First-principles data

Compound; Symmetry; Case; Theory; Remark; Result
HfO2/SiO2 on Si(001) (model 2); -; "Si atom (bonded to 3 Si at 2.35 to 2.38 Å; 0.0 Å from the defect's centre; 0.4 Å into the Si from the Si/SiO2 interface at the channel's upper face) at a Si dangling bond (backed by three Si) (charge -1; 0.4 Å into the Si from the Si/SiO2 interface at the channel's upper face) in a stack"; hybrid DFT (HSE06); one small model of the interface; silicon partial atomic charge (IAO scheme, ground state) -0.32 e
C₂H₅* → C₂H₄* + H* on Mo(321); -; -; optB88-vdW//rev-vdW-DF2; the same calculation in rev-vdW-DF2 missed its lab check; activation energy from the adsorbed reactant 0.22 eV
polar orthorhombic (Pca21) Hf0.5Zr0.5O2 with Ti on 6.25% of the cation sites; -; (001) film at +2% biaxial strain, one quasi-random Hf15Zr15Ti2O64 cell, lowest unconstrained path found for polarization reversal in 32 formula units; r²SCAN+rVV10; -; "average volume per cation in the transition-state structure 34.38 Å^3; theoretical band-gap energy (at the transition state) 3.45 eV"
alpha-quartz SiO₂; P3₂21; Si-site P, net spin 1 μB at charge 0 and 0 μB at charge -1, in a metastable form at charge -1; r²SCAN + one-dimensional multiphonon theory with HSE06 coupling; "one charge is never the lowest (negative U); such values missed their lab check badly, and real capture can be far faster"; direct multiphonon electron capture cross-section at 300 K, charge state 0 6.6e-14 cm²